Calculated properties

With r2SCAN, we obtain for the (101) surface of MoSi2-type Ti2Zn [I4/mmm] (ending in half a plane of Zn over Ti) a specific surface energy of 2.17 J m-2.
Calculations on the (111) surface of ThTe (thorium monotelluride) [Pm-3m, No. 221] (top layer a half layer of Th, then Te) with r2SCAN+rVV10 yield a specific surface energy of 1.31 J m-2.
Calculations on the rock-salt dysprosium phosphide (110) surface (top layer a half layer of DyP, then DyP) with r2SCAN yield a specific surface energy of 1.30 J m-2.
With r2SCAN+rVV10, we obtain for the Nb3Se5Cl7 (001) surface [P2_1/m, No. 11] (top layer Se, then Nb, 2 Cl, 2 Cl and Cl) a specific surface energy of 0.18 J m-2.